AgCo2NiF8 in No. 65, (100)-oriented surface, 9.9 Å film / LDA+U (remark: not the ground state) / total magnetic moment per atom: 0.75 μB per atom
Ti2MnSeS5 in Cm / rVV10 / total magnetic moment per atom: 0.33 μB per atom
MoInO4 in No. 14 / TASK / total magnetic moment per atom: 0.17 μB per atom
CrClBr2 in No. 12, atomically thin sheet, 2 layers / HLE17 / total magnetic moment per atom: 0.75 μB per atom
Ti6Mo2AlCo3 in No. 65 / optPBE-vdW / total magnetic moment per atom: 0.06 μB per atom
Sc2CrF8 in C2/m, (110) surface, 15.3 Å film / DFT (PBEsol) / total magnetic moment per atom: 0.36 μB per atom
SrCrF6 in No. 166 / HSE06 hybrid DFT / total magnetic moment per atom: 0.25 μB per atom
MnAu3, (0001) film, about 9 Å thick, with Pd for the outermost Au / r2SCAN meta-GGA / total magnetic moment per atom: 1.17 μB per atom
WMo2Cr in No. 216, (110)-oriented surface, 6.5 Å film / r2SCAN meta-GGA (remark: doubtful) / total magnetic moment per atom: 0.45 μB per atom
FeRh2Sn in No. 139, (100)-oriented surface, 8.2 Å film / HSE06 hybrid DFT / total magnetic moment per atom: 1.11 μB per atom
Fe2IrAl3 in No. 123, (110)-oriented surface, 4.1 Å film / r2SCAN meta-GGA / total magnetic moment per atom: 0.84 μB per atom
Ti2PdCu2Zn2 in R-3m / HSE06 hybrid DFT / total magnetic moment per atom: 0.18 μB per atom
NbCo2Te3 in P21/m / r²SCAN+rVV10 / total magnetic moment per atom: 0.41 μB per atom
Mn2Hf3S8 in No. 12 / DFT (PBEsol) / total magnetic moment per atom: 0.75 μB per atom
Ba2IrBiO6 in No. 2 / GAM / total magnetic moment per atom: 0.20 μB per atom
Mo6MnFeAl4C4 in Cm / DFT (PBEsol) / total magnetic moment per atom: 0.14 μB per atom
CoO2 in No. 166 / PBEsol+SOC / total magnetic moment per atom: 0.28 μB per atom
FeCo4 in No. 87, (101)-oriented surface, 7.6 Å film / r2SCAN meta-GGA / total magnetic moment per atom: 2.13 μB per atom
Ir2Co in No. 139, (110)-oriented surface, 9.4 Å film / HSE06 hybrid DFT / total magnetic moment per atom: 0.98 μB per atom
U2PN2 in No. 164, (11-20)-oriented surface, 7.5 Å film / DFT-LDA / total magnetic moment per atom: 0.42 μB per atom
MnFe2Ni2 in No. 123, (110)-oriented surface, 3.5 Å film / r2SCAN meta-GGA / total magnetic moment per atom: 2.39 μB per atom
MoCo2, thin (001)-oriented layer, about 8 Å thick ({0001} on the underlying hexagonal axes), with Al for the outermost Co / vdW-DF2 / total magnetic moment per atom: 0.09 μB per atom
MnAlB in No. 12, (010)-oriented surface, 8.7 Å film / DFT-LDA / total magnetic moment per atom: 0.38 μB per atom
MnGeS4 in C2/m / HSE06 hybrid DFT / total magnetic moment per atom: 0.50 μB per atom
Pt3Ni in I4/mmm / HSE06 hybrid DFT (remark: doubtful: the cells may be in different spin or electronic states, so their differences needn't come from the stated change) / total magnetic moment per atom: 0.59 μB per atom
Pt4Ni3Sn in I4/mmm, (100) surface, 7.8 Å film / DFT (PBEsol) / total magnetic moment per atom: 0.24 μB per atom
CaCrO3 in Pnma, (001) surface, 10.5 Å film / r²SCAN+rVV10 (remark: not the ground state) / total magnetic moment per atom: 0.40 μB per atom
CeNi2Ge2 in No. 139, (100)-oriented surface, 4.1 Å film / DFT (PBEsol) / total magnetic moment per atom: 0.14 μB per atom
TaV2N in No. 12, (001)-oriented surface, 5.6 Å film / DFT (PBEsol) / total magnetic moment per atom: 0.35 μB per atom
ZrMnPt2 in No. 139, (100)-oriented surface, 12.0 Å film / r2SCAN meta-GGA / total magnetic moment per atom: 1.01 μB per atom
Fe2PtPd in P4/mmm, (110) surface, 9.5 Å film / HISS (remark: doubtful: the run may have ended in a false, metastable or unconverged electronic or spin state) / total magnetic moment per atom: 1.87 μB per atom
MnNiF6 in No. 148, (11-20)-oriented surface, 9.9 Å film / HSE06 hybrid DFT / total magnetic moment per atom: 0.62 μB per atom